Calculated properties

| formula | symmetry | case | functional | result |
|---|---|---|---|---|
| MnZn₂CoSe₄ | P-42m | -0.75% uniaxial strain along [001] | r2SCAN | volume per atom 23.1 A^3/atom |
| Nb5TiCN5 | P3m1 | - | r2SCAN | mean density of states in a window of roughly ±0.4 eV centred on EF 0.410 states/eV per atom |
| Sr₂CuZnO₄ | P4/mmm | -1% biaxial strain in the (001) plane | HSE06 | theoretical bandgap 0.00 eV |
| TiNiCoAl | F-43m | - | WC | mean density of states in a window of roughly ±0.2 eV centred on EF 0.910 states/eV per atom; mean magnitude of the group velocity on the Fermi surface 2.684 10⁵ m/s |
| MgIn₂Se₄ (magnesium indium selenide) | P-42m | - | PBEsol | volume per atom 27.8 A^3/atom |
| Nb5In | P4/mmm | - | r2SCAN | volume per atom 18.6 A^3/atom |
| V4Pt | R-3m | - | PBEsol | volume per atom 13.2 A^3/atom |
| BaRhAl₆ | P4/mmm | - | PBEsol | C33 141.2 GPa; C44 46.40 GPa; Poisson's ratio νH in the Hill approximation 0.249; speed of sound (longitudinal, polycrystalline) 5.799 km s⁻¹; transverse sound velocity vt of the polycrystalline aggregate 3.351 km s⁻¹; elastic Debye temperature θD 407.6 K |